Within HISS, an N dangling bond (backed by two Si) near the interface of Si3N4 on GaN(1-100) (at a depth of 3.4 Å in amorphous Si3N4 from interface 2) (remark: one site in one model; the same calculation in HSE06 missed its lab check) is found to have an effective correlation energy U_eff at charge state 0 of 0.34 eV. Within PBEsol on HSE06 geometries, Ge on Al's site next to S on N's site in wurtzite AlN (P63mc) (charge +1, spin 1/2, about Cs symmetry, nucleus: Ge with 3 N at 1.90 to 1.91 Å and 1 S at 2.34 Å, part of the defect and with the most spin) (remark: this charge is never the stable one) is found to have a nuclear quadrupole coupling constant C_Q of ⁷³Ge of 9.78 MHz and a Voronoi atomic spin population ρ of 0.313 electrons. Within harmonic transition-state theory on r²SCAN+rVV10//rev-vdW-DF2, H atom transfer from adsorbed CH3CHC to the Al-terminated Ni2Al3(10-11) surface, leaving CH2CHC* (remark: the same calculation in rev-vdW-DF2 missed its lab check on barriers) is found to have a log₁₀ of the forward rate constant k_f (s⁻¹) at 200 °C of 2.3, a log₁₀ of the forward rate constant k_f (s⁻¹) at 300 °C of 4.2, a log₁₀ of the forward rate constant k_f (s⁻¹) at 400 °C of 5.5 and a log10 k_b (s⁻¹ per site, unit coverages) at 300 °C of 3.2. Within B2GP-PLYP-D3(BJ)//ωB97X-D3(BJ), the gas-phase dissociative ionization e⁻ + NbF4(NEtMe) → NbF4⁺ + NEtMe + 2 e⁻ (remark: not checked against measurements) is found to have a 0 K thermochemical limit for the reaction of 11.40 eV. An O atom (in C3H6O; bonded to C, and to Ti of the surface; accepting an H bond from O) of reacted acetone (turned into C3H7O2 (with OH from the slab, on Ti)) on hydroxylated anatase TiO2(001) at a terminal OH coverage of 4.7 nm⁻² (adsorbed at a surface density of 0.78 × 10¹⁴ per cm²) was studied in r²SCAN ΔSCF on r²SCAN+rVV10 geometries (remark: the real surface's full reconstruction is left out; other products may be lower), where its O 1s BE (vs. E_vac of the adsorbate-free surface, one-point calibration to experiment) equals 536.77 eV, its E_B(O 1s) − E_B(substrate O 1s) equals 1.11 eV, its ΔBE_initial(O 1s) vs. substrate peak equals 0.30 eV and its final-state relaxation term in BE(O 1s) − BE(substrate O 1s) equals 0.81 eV. The band of the bend of NH bonded to two Si (the lower in wavenumber of 2 such; one mode per cell) at the reacting site after the step N-H* + SiMe3(NMe2) → N-SiMe3* + HNMe2 on Si(100)-2×1 saturated with one NH2 and one H per dimer (NH2 groups aligned on one side of the row) (cell covering 1.2 square nanometres) was studied in rev-vdW-DF2 (remark: the product may have lower forms), where its harmonic wavenumber equals 547 cm⁻¹. Within r²SCAN, an O-vacancy defect with NH added, near the a-HfO2/a-SiO2 heterointerface (at a depth of 0.3 Å in amorphous HfO2 from interface 1) (remark: one site in one model; a lower structure may be missing; not checked against measurements) is found to have an E_b (positive if bound) relative to an isolated NH radical at fixed charge +2 of 1.98 eV, an energy gain upon attaching a gas-phase NH radical (E_F − E_VBM = 0 in amorphous HfO2) of 1.98 eV and a binding energy with respect to the gas-phase NH radical (positive when bound) for a Fermi level in the middle of the amorphous HfO2 band gap of 5.94 eV. the reaction MoHCp(CO)3* → MoH(CO)3* + (Cp)* on Mo(110) precovered with 1.7 (Cp) per nm² (1.75 nm² of surface per periodic cell) was studied in harmonic transition-state theory on rev-vdW-DF2 (remark: this method missed its lab check on clean surfaces' barriers; only an estimate, as no saddle converged; may be too fast, as any rise to the separated fragments isn't counted), where its log10 γ (reaction probability per gas-phase collision with the surface, no blocking by the layer, 300 °C) equals 0.0. 2H-MoS2 (P63/mmc) with Ta on 3.12% of the Mo sites (5.8×10²⁰ cm⁻³) (bulk layered crystal, periodic array of neutral dopants, at the undoped r2SCAN+rVV10 lattice, no spin-orbit coupling) was studied in LAK on r²SCAN+rVV10 geometries (remark: not checked against measurements), where its distance of E_F below the VB edge (undoped host, equal number of holes, jellium countercharge) equals 0.323 eV. Within HSE, vanadium (V, which isn't a vacancy) on Zn's site in wurtzite ZnO (P63mc) (net spin 0 μB at charge +3 and 1 μB at charge +2) (remark: such values missed their lab check) is found to have a Franck–Condon energy E_FC in final charge state +3, from the ground-state geometry of initial charge state +2 of 1.07 eV, a HR factor, q = +3, starting at the q = +2 geometry of 25, a 1D effective phonon energy ħΩ, charge +3, +3/+2 CCD of 39 meV, a Franck–Condon energy E_FC in final charge state +2, from the ground-state geometry of initial charge state +3 of 1.16 eV, a HR factor, q = +2, starting at the q = +3 geometry of 27 and a 1D effective phonon energy ħΩ, charge +2, +3/+2 CCD of 39 meV. gaseous SO2I2 (name: diiododioxosulfur) was studied in G0W0@ωB97X-D3(BJ)//ωB97X-D3(BJ), where its binding energy of occupied level 1, counted from the highest, with levels of like energy grouped equals 10.3 eV, its binding energy of occupied level 2, counted from the highest, with levels of like energy grouped equals 10.5 eV, its binding energy of occupied level 3, counted from the highest, with levels of like energy grouped equals 10.7 eV, its binding energy of occupied level 4, counted from the highest, with levels of like energy grouped equals 11.2 eV, its binding energy of occupied level 5, counted from the highest, with levels of like energy grouped equals 11.4 eV and its binding energy of occupied level 6, counted from the highest, with levels of like energy grouped equals 13.0 eV. gaseous B(OH2) (name: aquaboron) was studied in binary-encounter-Bethe (BEB) theory on G0W0 levels//ωB97X-D3(BJ) (remark: not checked against measurements), where its total electron-impact ionization cross section Q_ion(8 eV) equals 0.361 Å², its total electron-impact ionization cross section Q_ion(10 eV) equals 0.872 Å², its total electron-impact ionization cross section Q_ion(12 eV) equals 1.47 Å², its total electron-impact ionization cross section Q_ion(15 eV) equals 2.23 Å², its total electron-impact ionization cross section Q_ion(20 eV) equals 3.22 Å² and its total electron-impact ionization cross section Q_ion(30 eV) equals 4.55 Å². Within optB88-vdW//rev-vdW-DF2, H loss from cyclo[C(CH3)(NCH3)N(CH3)SiH]* to the surface, giving cyclo[C(CH3)(NCH3)N(CH3)Si]* + H*, on Ni(111) (remark: the same calculation in rev-vdW-DF2 missed its lab check; no saddle was found on the path) is found to have an energy of the highest point on the proposed path relative to the adsorbed reactant of 0.00 eV. gaseous SiMe2(OSiH3) (name: dimethyl(siloxo)silicon) was studied in binary-encounter-Bethe (BEB) theory on G0W0 levels//ωB97X-D3(BJ) (remark: not checked against measurements), where its rate coefficient for ionization by electron impact (Maxwell–Boltzmann distribution, k_BT_e = 2 eV) equals 5.1e-16 m³/s, its rate coefficient for ionization by electron impact (Maxwell–Boltzmann distribution, k_BT_e = 3 eV) equals 3.6e-15 m³/s, its rate coefficient for ionization by electron impact (Maxwell–Boltzmann distribution, k_BT_e = 5 eV) equals 2.2e-14 m³/s and its rate coefficient for ionization by electron impact (Maxwell–Boltzmann distribution, k_BT_e = 10 eV) equals 1.1e-13 m³/s. Within GGA-PBEsol, monoclinic P21/c Hf0.5Zr0.5O2 with 18.8% cation-site Tm doping and 4.69% of O sites vacant for charge compensation (zero external stress, random alloy modelled by one Hf13Zr13Tm6O61 SQS) (remark: not checked against measurements; the polar phase is strongly distorted) is found to have a relative energy with respect to the ferroelectric Pca2_1 phase of -25.2 meV per formula unit. Within PBEsol on r²SCAN+rVV10 geometries, a shorted capacitor of polar (Pca21) Hf0.5Zr0.5O2 (111) between Pt(111) electrodes (6 cation planes thick, ordered alloy, fcc Pt strained to fit the film, abrupt single-domain model, polarization counted from cubic fluorite, with La in place of all the outermost cations and 1/2 O removed for each outermost cation at its top interface) (remark: not checked against measurements; an electrode reconstructed; such voltages were far off in lab checks, mostly with the wrong sign) is found to have a built-in potential difference at zero D field (electron SBH, top minus bottom) of 0.83 V. Within PBEsol on rescaled r²SCAN geometries, diffusion of interstitial P in elemental tantalum (Im-3m) (remark: not checked against measurements) is found to have a 3D migration energy barrier E_m without zero-point correction of 0.93 eV and a migration energy E_m for three-dimensional diffusion including r2SCAN ZPE of 0.90 eV. Within harmonic transition-state theory on r²SCAN+rVV10//rev-vdW-DF2, the reaction Ru(C2H5)Cp(CO)2* → Ru(C2H5)(CO)2* + (Cp)* on Ru(0001) precovered with 7.5 NH per nm² (1.59 nm² cell) (remark: the same calculation in rev-vdW-DF2 missed its lab check on clean surfaces' barriers; the layer has a lower arrangement that the search missed; may be too fast, as any rise to the separated fragments isn't counted) is found to have a log₁₀ of the forward rate constant k_f (s⁻¹) at 200 °C of -6.3, a log₁₀ of the forward rate constant k_f (s⁻¹) at 300 °C of -2.5 and a log₁₀ of the forward rate constant k_f (s⁻¹) at 400 °C of 0.2. Within r²SCAN+rVV10, the reaction Si-O + HCl → Si-Cl + H-O of one molecule with one Si-O bond in amorphous-phase Zn2SiO4 (reacted structure, one 1.61 Å bond chosen as representative, attacked Si (4 O), leaving O (1 Si, 2 Zn, at 108° and 143° to the bond)) (remark: a learned potential made the glass; other bonds change too; the molecule falls apart with no barrier; the attacked bond doesn't fully break) is found to have a QTAIM charge of the attacked Si center of 3.21 e, a Bader charge on the leaving O atom of -1.43 e, a net Bader charge on the reacting molecule's Cl of -0.62 e and a Bader charge on the transferred H atom of 0.63 e. Within G0W0@ωB97X-D3(BJ)//ωB97X-D3(BJ), gaseous Ir(acac)(CO)2 (name: (acetylacetonato)dicarbonyliridium) (remark: not checked against measurements) is found to have a binding energy of occupied level 7, counted from the highest, with levels of like energy grouped of 12.0 eV, a binding energy of occupied level 8, counted from the highest, with levels of like energy grouped of 13.0 eV, a binding energy of occupied level 9, counted from the highest, with levels of like energy grouped of 13.6 eV, a binding energy of occupied level 10, counted from the highest, with levels of like energy grouped of 14.0 eV, a binding energy of occupied level 11, counted from the highest, with levels of like energy grouped of 14.1 eV and a binding energy of occupied level 12, counted from the highest, with levels of like energy grouped of 14.7 eV. Within rev-vdW-DF2, an ordered monolayer of the alcohol C10H5F17O (R-OH → RO* + H*, R = 1H,1H,2H,2H-perfluorodecyl, H* on a surface anion) on adsorbate-free monoclinic HfO2(001) surface (Γ = 2.53 molecules nm⁻², 2/cell) (remark: not checked against measurements; the surface may rebuild to a lower form) is found to have an average reaction energy per adsorbate (uncoated surface and gas as reference, negative = favourable) of -2.91 eV and an areal reaction energy ΔE/A (uncoated surface and gas as reference, ΔE < 0 favorable) of -7.3 eV/nm². A surface Ti atom (bonded to 5 N, and to F of the adsorbate; 0.1 Å below the adsorbate-free surface's top heavy atom) beside intact adsorbed CH3F on bare TiN(100) (coverage 0.86 per nm²) was studied in r²SCAN ΔSCF on r²SCAN+rVV10 geometries (remark: its lab check passed, but had no case like this), where its E_B(Ti 2p3/2) − E_B(substrate Ti 2p3/2) equals 0.14 eV, its ΔBE_initial(Ti 2p3/2) vs. substrate peak equals 0.23 eV and its final-state relaxation term in BE(Ti 2p3/2) − BE(substrate Ti 2p3/2) equals -0.09 eV. Within rev-vdW-DF2, the reaction Ir(acac)3* → Ir(acac)2* + acac* on Ir(111) precovered with 23.0 B per nm² (1.61 nm² cell, acac: acetylacetonate) (remark: this method missed its lab check on clean surfaces' barriers; the layer has a lower arrangement that the search missed; the search may have missed a lower arrangement of the layer; the path may rise further; only an estimate, as no saddle converged) is found to have an energy barrier for the surface reaction from the adsorbed initial state of 1.65 eV and an E_TS − E(gas-phase reactant) of -0.35 eV. The reaction NH2* + MeOH → OMe* + NH3 (surface group's replacement) on amorphous Si2N2O with 1.7 NH2, 3.4 OH and 3.4 NH per nm² (calculated in a cell of 1.18 square nanometers) was studied in transition-state theory on RPBE//r²SCAN+rVV10 (remark: not checked against measurements; a more strongly bound state lies off this path; its edge-sharing tetrahedra may be unusually reactive; one patch of a glass that a learned potential made; the gas binds more strongly elsewhere, from where a barrier would be higher), where its log10(k_f/s⁻¹) at 100 °C starting from the adsorbed pre-reaction complex equals -5.6, its log10(k_f/s⁻¹) at 200 °C starting from the adsorbed pre-reaction complex equals -1.8, its log10(k_f/s⁻¹) at 300 °C starting from the adsorbed pre-reaction complex equals 0.6 and its log10(k_f/s⁻¹) at 400 °C starting from the adsorbed pre-reaction complex equals 2.4. The Y-H pair (Y(Zr)–H(i)) in m-zirconium(IV) oxide (charge state -1, total spin 1/2, approximate point group C1) was studied in r²SCAN on HSE06 geometries (remark: this charge is never the stable one), where its spin population summed over all H atoms equals 0.01 electrons, its spin population summed over all O atoms equals 0.30 electrons, its spin population summed over all Y atoms equals 0.00 electrons and its spin population summed over all Zr atoms equals 0.69 electrons. The C-O pair (CB–ON) in boron nitride (F-43m) (charge +1, spin 1/2, about C3v symmetry, nucleus: B with 4 N at 1.54 to 1.58 Å, 2.33 Å from the atom with the most spin, mean of 3 alike) was studied in HSE (remark: in a test radical the isotropic part was over 25% off the all-electron value), where its smallest-magnitude ¹¹B A-tensor principal component equals 21.9 MHz, its intermediate-magnitude principal value of the ¹¹B hyperfine tensor equals 23.3 MHz, its principal ¹¹B hyperfine coupling constant with the largest absolute value equals 30.0 MHz and its core-polarization contribution to the ¹¹B isotropic hyperfine coupling constant equals -1.53 MHz. ZnO:Bi (P63mc, [Bi] = 1.2×10²¹ cm⁻³, 2.78% of Zn sites) (neutral dopants in a periodic supercell, undoped r2SCAN lattice parameters, without SOC) was studied in r²SCAN (remark: not checked against measurements), where its Fermi level relative to the conduction band minimum in the rigid-band model of the undoped host with the same number of electrons equals 1.216 eV and its DOS at the Fermi level in the rigid-band approximation (undoped host, same electron density) equals 2e+21 per eV per cm³. Within RPBE//rev-vdW-DF2, the conversion of cyclo[CH(SiCl2)CHCHCHCH]* to cyclo[CH(SiCl)CHCHCHCH]* plus Cl* on the (210)-oriented, Si-terminated HfSi slab (axes b < c < a) (remark: not checked against measurements) is found to have a surface reaction energy ΔE, each adsorbate in its own cell of -0.55 eV. Within r²SCAN on HSE06 geometries, Hf on Si's site next to Hf on Si's site in β-Si3N4 (P63/m) (charge -1, spin 1/2, about C1 symmetry, nucleus: Si with 4 N at 1.66 to 1.74 Å, 3.06 Å from the atom with the most spin) (remark: the isotropic part lacks core polarization) is found to have an isotropic part of the ²⁹Si hyperfine tensor of -48.0 MHz and a silicon-29 dipolar hyperfine coupling constant (A∥ − A_iso)/2 of -2.41 MHz. A Zn atom (neighbours O at 1.92, 1.96, 2.04 and 2.04 Å; nearest metal Ga at 2.89 Å; 2.39 Å from the defect) at an O vacancy (charge +2; the missing O was bonded to 2 In, 1 Ga and 1 Zn; nearest metals Ga at 2.1 Å, Zn at 2.4 Å, In at 2.4 Å, In at 2.7 Å and Ga at 3.0 Å) in amorphous In-Ga-Zn oxide (In:Ga:Zn = 2:1:2) was studied in r²SCAN ΔSCF (remark: not checked against measurements; a learned potential made the glass; includes a lasting rearrangement of the glass; without the cell's charged background, about 0.2 eV higher per unit of positive charge), where its zinc 2p core-level binding energy minus its mean value in the film without defects equals 0.34 eV. vacant O site near the junction of HfO2 with the (001) surface of Ge (0.2 Å into the amorphous HfO2 from interface 2, the lower (001) face of Ge against HfO2, at a site bonded to 2 Ge + 1 Hf) was studied in HSE (remark: one site in one model), where its total spin moment in charge state -1 equals 1 μ_B, its d(Ge–Ge), shortest across the vacancy in the -1 charge state equals 2.72 angstrom and its Hirshfeld spin population of the most spin-polarized atom, Ge, charge state -1 equals 0.23 μ_B. I in place of one Si atom 2.6 Å below the Si/Ti-terminated Ti5Si3(0001) surface was studied in rev-vdW-DF2 (remark: this method missed its lab check on pure metals; reference state: run without spin, though it may be magnetic), where its segregation energy relative to the equivalent site 5.1 Å below the surface (negative if this site is favored) equals -0.07 eV.